Task: estimate the HSE06 hybrid DFT result for W$_3$CrB$_4$(100) in Imm2 (4.6 Å thick layer).
Answer: total magnetic moment per atom 0.2 Bohr magnetons per atom

Q: What does DFT-LDA give for RhPt$_2$Ni$_5$ in I4/mmm?
A: The total magnetic moment per atom is 0.4 Bohr magnetons per atom.

Task: estimate the r2SCAN meta-GGA result for the (100) surface of EuCoO3 in Pnma (10.6 Å film).
Answer: total magnetic moment per atom 1.8 Bohr magnetons per atom

Q: What does DFT (PBEsol) give for a (11-20) film of TiVC2 (about 7 Å thick (on the ordered crystal's own axes))?
A: The total magnetic moment per atom is 0.1 Bohr magnetons per atom.